Simulation summary

tetragonal HfV₂WO₁₀ (P4) (pressure: 10 GPa) was studied in HSE06, where its theoretical bandgap equals 2.44 eV.

trigonal YGeTeO₆ (P312) was studied in r2SCAN, where its theoretical bandgap equals 0.00 eV.